DFT results

We ran r²SCAN+rVV10 on the polar Pca2₁ phase of ZrO₂ with 3.12 cat.% Sn (zero stress, single Zr₃₁SnO₆₄ SQS, homogeneous polarization switching via Pbcm, O ions crossing the cation planes) and found that its mean anion travel with respect to the cation sublattice is 0.703 Å and its path-averaged effective charge of an anion is -2.03 e.
We ran r²SCAN+rVV10 on Ba-doped monoclinic ZrO₂ (P21/c) with Ba on 3.12% of cation sites and charge-compensating vacancies on 1.56% of O sites (lattice-matched to the polar phase's (001) plane under -1% biaxial strain, own minimum-energy orientation, cation disorder from a single Zr₃₁BaO₆₃ SQS) (remark: not checked against measurements) and found that its energy difference from the polar Pca2_1 film, E − E_film(Pca2_1) is -14.2 meV per formula unit.
We ran r²SCAN+rVV10//rev-vdW-DF2 on the elementary step CH₃CH₂OH* + * → CH₃CH₂O* + H* on W(110) (remark: not checked against measurements) and found that its surface reaction energy ΔE, each adsorbate in its own cell is -1.72 eV.
When the reaction Ga(CH3)3(g) + H* → Ga(CH3)2* + CH4(g) (exchange with a surface group; the molecule's C atom bonds to the surface group's H atom, and the rest of the molecule stays on the surface) at a surface P atom on H-covered GaP(001)-2×2 (one H on each dimer, 1.18 nm² cell) is calculated with HSE06-D3(BJ)//r²SCAN+rVV10 (remark: not checked against measurements), the E_ads of the unreacted molecule (negative = bound) is -1.06 eV, the overall reaction energy, from separated reactants to separated products is -0.92 eV, the reaction energy to the adsorbed product state, referenced to the separated reactants, before desorption is -1.12 eV and the energy cost of desorbing the gaseous product from the surface is 0.20 eV.
We ran transition-state theory on optB88-vdW//r²SCAN+rVV10 on the reaction [C2H3O2]* + HfCl4 → Cl* + [C2H3O2]HfCl3* at a full inhibitor layer of acetic acid (bound by AcOH → C2H3O2* + ½ H2; 5.6 per nm²) on clean TiN(100) surface (supercell area 1.78 nm², p_gas = 10 Pa) (remark: not checked against measurements; from a constrained structure, not a true saddle; in the adsorbed product the ligand only bridges to the surface; other bonds change too; with estimated vibrations) and found that its log10 of the net rate per site in s⁻¹ at 150 °C, ignoring competing reactions is -12.4, its log10 of the net rate per site in s⁻¹ at 250 °C, ignoring competing reactions is -10.3 and its log10 of the net rate per site in s⁻¹ at 350 °C, ignoring competing reactions is -8.8.
We ran harmonic transition-state theory on optB88-vdW//rev-vdW-DF2 on the elementary step CH₃CH(CH₂)OH* + * → CH₃CH(CH)OH* + H* on Co(0001) (remark: the same calculation in rev-vdW-DF2 missed its lab check on barriers) and found that its decadic logarithm of the forward rate coefficient in s⁻¹ at 200 °C is 9.2, its decadic logarithm of the forward rate coefficient in s⁻¹ at 300 °C is 9.9, its decadic logarithm of the forward rate coefficient in s⁻¹ at 400 °C is 10.4 and its log10 of the backward rate constant in site⁻¹ s⁻¹ at 300 °C and unit coverages is 7.9.
We ran r²SCAN with half a core hole on an O atom (of a hydroxyl; neighbours Zn at 2.05 Å (which has 4 O), Zn at 2.09 Å (5 O), In at 2.28 Å (6 O); H at 0.971 Å; 0.97 Å from the defect) at interstitial H (charge +1; as a hydroxyl; nearest metals Zn at 2.3 Å, Zn at 2.3 Å, Zn at 2.5 Å, In at 2.6 Å and Ga at 2.9 Å) in InGaZnO₄ in the amorphous state (remark: such values missed their lab check; a learned potential made the glass) and found that its change in oxygen K-edge X-ray absorption onset energy from that of the same atom without the defect is 2.53 eV and its change in oxygen K-edge X-ray absorption centroid energy from that of the same atom without the defect is 1.39 eV.
We ran CCSD(T)//ωB97X-D3(BJ) on the reaction CHFBr₂(g) → CHFBr(g) + Br(g) (remark: not checked against measurements) and found that its bond dissociation energy at 0 K is 2.74 eV.
When a pair of neutral O and Os atoms in vacuum (collision: head-on, energy: CM frame, electronic state: lowest found) is calculated with scalar-relativistic MP2 (remark: not checked against measurements), the distance of closest approach r_0 at E = 300 eV is 0.678 Å, the distance of closest approach r_0 at E = 1000 eV is 0.4822 Å and the distance of closest approach r_0 at E = 3000 eV is 0.3279 Å.
When an In atom (neighbours O at 2.09, 2.10, 2.12, 2.21 and 2.31 Å; nearest metal Ga at 3.13 Å; 2.37 Å from the defect) at an O vacancy (charge +1; the missing O was bonded to 2 In and 2 Ga; nearest metals In at 2.0 Å, In at 2.4 Å, Ga at 2.4 Å, Ga at 2.7 Å and Zn at 3.1 Å) in amorphous In-Ga-Zn oxide (In:Ga:Zn = 2:3:1) is calculated with r2SCAN meta-GGA (remark: not checked against measurements; a learned potential made the glass; it may ionize in a larger cell; this method's Ga and In couplings were 30 to 70% too small in two measured radicals; the isotropic part lacks core polarization; this form is never the stable one in HSE06), the isotropic ¹¹⁵In HFCC is 429 MHz, the smallest-magnitude eigenvalue of the In-115 hyperfine matrix is 415 MHz, the second-strongest principal hyperfine coupling to the indium-115 nucleus is 417 MHz and the principal value of A(¹¹⁵In) with the largest magnitude is 453 MHz.
We ran B3LYP-D4/C-PCM on the third transition state for Si–N bond breaking in aqueous silicon nitride etching by H2O with the aid of H₂SO₄ (cluster model Si(NHSiH₃)₂F-NHSiH₃) (3 further explicit waters, etchant at 1 mol/L, its parts already together, associative path; at this point: Si-O forms) and found that its Si–N_LG distance (LG: leaving group) is 1.883 Å, its absolute value of the imaginary frequency is 81 cm^-1, its Si-O distance (forming bond) is 2.999 Å and its angle between the forming bond and the leaving-group bond is 64 degrees.
We ran r²SCAN+rVV10 on a free-standing (111) slab of nonpolar orthorhombic (Pbcn) HfO₂ with 5 cation layers (Miller indices refer to a 4.9 × 5.7 × 5.2 Å cell, 2 O per 48 Å² cell on each surface replaced by 2 F each) (remark: not checked against measurements) and found that its E_surf (mean of both faces, relative to the crystal and free HF and H2O at 0 K) is -0.06 J m⁻², its ΔE vs. bulk m-phase (P21/c) and free HF and H₂O at 0 K is 101.6 meV per cation, its relative energy of the parent bulk polymorph, referenced to bulk monoclinic P21/c is 120.4 meV per cation, its surface reaction energy for HF on the bare film, per O swapped for 2 F with H₂O eliminated (negative if downhill) is -2.657 eV, its abs(E_vac(top face) − E_vac(bottom face)) is 0.00 eV and its ΔIP vs. bare film (bulk VBM reference, mean of both surfaces) is 1.32 eV.
When the etch step (*Si)(*SiH)2SiF + HF(g) + H2O(g) → (*SiH)2SiF2 + *SiH + H2O(g) (HF breaking the Si-Si back bond, with H2O as the proton's relay) on H-covered Si(110) with one adatom bound to each topmost Si (1.25 nm² surface cell) is calculated with r²SCAN+rVV10 (remark: the saddle covers only part of the step), the dipole change Δμ per cell along the outward surface normal (TS minus starting surface) is 0.32 e Å, the TS Hirshfeld charge (reacting F atom) is -0.14 e and the TS Hirshfeld charge (reacting O atom) is -0.08 e.
We ran PBEsol on r²SCAN geometries on the (111)-plane intrinsic stacking fault in a random Ga₀.₂₅Al₀.₇₅As solid solution with the zinc blende structure (unsegregated) (remark: the same calculation in r2SCAN missed its lab check) and found that its fault energy is 23.0 mJ/m².
We ran optB88-vdW//rev-vdW-DF2 on the reaction Ru(dmbd)(CO)3* → Ru(CO)3* + dmbd* on Ru(0001) precovered with 7.5 O per nm² (1.59 nm² cell, dmbd: 2,3-dimethylbutadiene) (remark: the same calculation in rev-vdW-DF2 missed its lab check on clean surfaces' barriers; an adsorbed state may be short-lived; a lower path may have been missed; only an estimate, as no saddle converged) and found that its activation energy (E_a) relative to the adsorbed reactant state is 1.51 eV.
We ran harmonic transition-state theory on r²SCAN+rVV10//rev-vdW-DF2 on the CH₃C(C)(CH₃)NH₂* fragmentation step giving CH₃C(C)CH₃* + NH₂* on an Ir(111) slab (remark: the same calculation in rev-vdW-DF2 missed its lab check on barriers) and found that its decadic logarithm of the forward rate coefficient in s⁻¹ at 200 °C is 4.2, its decadic logarithm of the forward rate coefficient in s⁻¹ at 300 °C is 6.0, its decadic logarithm of the forward rate coefficient in s⁻¹ at 400 °C is 7.4 and its log10 of the backward rate constant in site⁻¹ s⁻¹ at 300 °C and unit coverages is 2.3.
When (Mg_Hf, V_O) defect pair at the 180° domain wall parallel to (010) in the polar orthorhombic Pca2₁ phase of Hf₀.₅Zr₀.₅O₂ (Pbca-like DW, reversed tetragonal mode, in-register polar layers, c-layered cations, q = 0, pair at nonpolar parent positions (0, 0, 0) and (0.25, -0.25, 0.25), O site (CN = 3), A_DW = 53 Å² per pair, DW motion via the through-cation-plane O path) is calculated with PBEsol on r²SCAN+rVV10 geometries (remark: not checked against measurements), the migration barrier for the domain-wall step through the defect, easier direction is 0.873 eV, the domain-wall step barrier through the defect, harder direction is 0.962 eV, the E_a for domain-wall motion past the defect (overall, easy direction) is 0.925 eV, the overall barrier to wall passage through the defect, higher-barrier direction is 0.962 eV and the barrier to domain-wall motion in the defect-free reference, same wall area is 0.729 eV.
We ran RPBE on rescaled r²SCAN geometries on a suspended (100)-oriented film, 1.07 nm in thickness, of Cu (Fm3̄m, no. 225) (thickness: 6 atomic layers, adsorbate: O (ordered, top side only), coverage: 7.8 atoms/nm²) (remark: not checked against measurements) and found that its surface binding energy per adsorbed O atom with respect to ½ O₂ (negative if favourable, not ZPE-corrected) is -1.51 eV.
When a complex of added hydrogen and a trivalent carbon center (back-bonded to three Si) near the interface in SiO₂-covered polar-face 4H-SiC (0.9 Å deep in 4H-SiC, interface 2, C-face (0001̄) 4H-SiC/SiO₂) is calculated with HSE06 hybrid DFT (remark: one site in one model; a lower structure may be missing; this method missed its lab check), the ΔE_r for passivation at E_F = (E_c + E_v)/2 of 4H-SiC (atoms exchanged with H₂ molecules, negative = exothermic) is -2.19 eV.
When trifluoroacetylacetone (enol) adsorbed on hydroxylated anatase TiO2(001), with 4.7 terminal OH per nm² (molecular adsorption, coverage 0.78 nm⁻²) is calculated with rev-vdW-DF2//r²SCAN+rVV10 (remark: not checked against measurements; the real surface's reconstruction is left out), the electronic adsorption energy ΔE_ads, exothermic negative is -0.66 eV.
When the gas-phase ion-pair formation e⁻ + BF3(py) → BF3⁻ + pyridine⁺ + e⁻ (py: pyridine) is calculated with PBE0-D3(BJ)//ωB97X-D3(BJ) (remark: not checked against measurements), the thermochemical threshold E_th(0 K) is 10.40 eV.
We ran HISS on amorphous indium gallium oxide (1:1 In:Ga) with one O replaced by F (O site originally coordinated by two Ga (1.82, 2.01 Å) and two In (2.16, 2.20 Å), Fermi level at the CBM, relative to ½F₂ and ½O₂) (remark: a learned potential made the glass; not checked against measurements; one site in one model) and found that its charged-state formation energy (q = +1) is -0.46 eV and its charged-state formation energy (q = -1) is 1.16 eV.
When the second intermediate in the aqueous cleavage of the Si-O bond of Si(OSiH3)2(OCH3)-OSiH3 (a cluster model of SiO2) by water (3 further explicit waters, in pure water, associative path; at this point: adduct) is calculated with B3LYP-D4/C-PCM, the Si–O_LG distance (LG: leaving group) is 1.757 Å.
When N in place of one Nb atom 1.2 Å below the Si-terminated NbSi2(10-12) surface (N relaxes off the site) is calculated with rev-vdW-DF2 (remark: this method missed its lab check on pure metals), the E_subst for N replacing Nb, with μ(N) = E(NH₃, gas) − (3/2)E(H₂, gas) and μ(Nb) = E(solid Nb) per atom is 3.20 eV and the E_seg (vs. equivalent site 4.1 Å deep, negative when this site is preferred) is -1.75 eV.